| Compound | Space group | Case | Theory | Remark | Result | observed |
|---|---|---|---|---|---|---|
| Li2TaNbO6 | R3 | - | MACE-MPA-0 (machine-learned potential) | - | volume 11.7 Å³/atom | - |
| WCuBa₂O₆ | I4/mmm | - | PBEsol | doubtful | density of states within about 0.4 eV of the Fermi level 0.226 states/eV per atom; largest spin moment on one atom 0.613 μB | - |
| MoTaS₂Se₂ | - | free-standing 2D crystal, strained +1% along both in-plane axes | r²SCAN | - | density of states within about 0.2 eV of the Fermi level 0.356 states/eV per atom | - |
| lonsdaleite (C) | P63/mmc | +0.8% biaxial strain in the (0001) plane | revPBE+D3(BJ) | - | computed band gap 3.98 eV | unstrained C (diamond, Fd-3m): band gap 5.4 eV (0 K) |
| indium orthotantalate | Cmmm | (100) in-plane biaxial strain of +2%, no out-of-plane cell relaxation | PET-MAD-S 1.6 (machine-learned potential) | - | energy relative to the unstrained cell 14.35 meV/atom; mean in-plane stress, positive in tension 8.819 GPa | - |
| HfTi3N4 | Cmmm | -1% biaxial strain in the (001) plane | PET-OMAD-S (machine-learned potential) | - | volume 9.7 Å³/atom | - |
| ZnCdS₂ | P3m1 | +1.5% strain applied along the [11̄00] axis | WC | - | computed band gap 1.11 eV | - |
| CrMoW₂N₄ | P3̄m1 | -0.75% strain applied along the [112̄0] axis | PBEsol | doubtful | lattice constant a 2.818 Å; lattice constant c 11.04 Å; density 12.56 g/cm³; mean distance to the nearest neighbour 2.114 Å; shortest distance from Cr to its first shell of neighbours 2.076 Å; longest distance from Cr to its first shell of neighbours 2.081 Å | - |
| RhCo3 | Cmmm | - | PBE | - | lowest optical phonon at the zone centre (negative if imaginary) 81.56 cm⁻¹ | - |
| cadmium monosulfide | F4̄3m | using the CdSe cell parameters | PET-OMat-S (machine-learned potential) | - | bulk modulus 26 GPa | unstrained CdS (P63mc): bulk modulus 61.5 GPa |
| NaCl-type scandium monosulphide | - | - | r²SCAN | without LO-TO splitting | highest zone-center phonon frequency 316 cm-1 | - |
| CoPb | Pm-3m | on the lattice of CoSn | r²SCAN | - | net magnetic moment 0.52 μB/atom | - |
| SnPb₂S₄ | Ama2 | - | MACE-MPA-0 (machine-learned potential) | - | volume 27.7 Å³/atom | - |
| TaSbO₅ | Pmmm | - | MACE-MPA-0+D3(BJ) (machine-learned potential) | - | shear modulus (Hill average) 69.28 GPa; Young's modulus (Hill average) 184.7 GPa | - |
| SnSi₂O₆ | C2 | - | PBE | - | density 3.358 g/cm³; mean distance to the nearest neighbour 1.669 Å; lattice constant a 9.362 Å; lattice constant b 4.964 Å; lattice constant c 5.766 Å; β of the conventional cell 90.75 ° | - |
| MoWO₆ | Imma | shear strain of +1.8% between the [010] and [001] directions | PBE0@PBE | - | computed smallest direct gap 2.390 eV | - |